At the a mean-field microkinetic model on optB88-vdW//rev-vdW-DF2 (worse than guessing on published processes) level, thermal ALD of Mo on Mo(110) using Mo(PhMe)2 followed by O₂ (doses: 10 Pa for 2 s then 100 Pa for 10 s, with 5 s purges) (remark: this model missed its lab check; depends on steps whose barriers are unknown; the model has no sink for the precursor's carbon, so any that stays limits growth; saturation is unsure, as dense layers rebuild the surface; no growth of Mo, with solid MoO2 favoured; that may be false, as this functional puts deposition too far uphill; the lack of growth may be false, as a ligand can't leave in the model) shows a net Mo growth per cycle (100 °C) of 0.00 atoms/nm², a net Mo growth per cycle (200 °C) of 0.00 atoms/nm² and a net Mo growth per cycle (300 °C) of 0.00 atoms/nm².

According to a mean-field microkinetic model on r²SCAN+rVV10//rev-vdW-DF2 (worse than guessing on published processes), thermal ALD of Mo3Si on Si-terminated Mo3Si(110) from Mo((CH3)3CN)2(N(CH3)2)2, then Si2H6 (doses: 10 Pa for 2 s then 100 Pa for 10 s, with 5 s purges) (remark: this model missed its lab check; growth from the precursor alone may be false; the model has no sink for the precursor's carbon, so any that stays limits growth; saturation is unsure, as dense layers rebuild the surface; no growth of Mo3Si, with solid Si3N4 favoured; that may be false, as this functional puts deposition too far uphill; not yet steady) has a net Mo growth per cycle (100 °C) of 0.0072 atoms/nm², a net Si growth per cycle (100 °C) of 0.015 atoms/nm², a net Mo growth per cycle (300 °C) of 0.023 atoms/nm² and a net Si growth per cycle (300 °C) of 0.045 atoms/nm².

According to a mean-field microkinetic model on rev-vdW-DF2 (worse than guessing on published processes), thermal ALD of MoSi₂ on the Si-terminated (112) face of MoSi₂ in its tetragonal structure (MoOCl₄ pulse then Si₃H₈ pulse) (doses: 10 Pa for 2 s then 100 Pa for 10 s, with 5 s purges) (remark: this model missed its lab check; some by-products' volatility is assumed; saturation is unsure, as dense layers rebuild the surface; no growth of MoSi2, with solid SiO2 favoured; that may be false, as this functional puts deposition too far uphill; not yet steady) has a net Mo growth per cycle (100 °C) of 0.00 atoms/nm², a net Si growth per cycle (100 °C) of -0.014 atoms/nm², a net Mo growth per cycle (200 °C) of 0.00 atoms/nm² and a net Si growth per cycle (200 °C) of 0.00 atoms/nm².